{"compound": "a-Si4O5N2", "system": "one CH4 molecule, lowest-energy site in one cell, centered 2.84 Å from the nearest atom of the pristine glass, shortest contact H–O 2.54 Å", "method": "rev-vdW-DF2 on r2SCAN+rVV10 geometries", "remark": "not checked against measurements; a learned potential made the glass", "solution energy E_sol (gas-phase reference, negative = bound) [eV]": 0.00}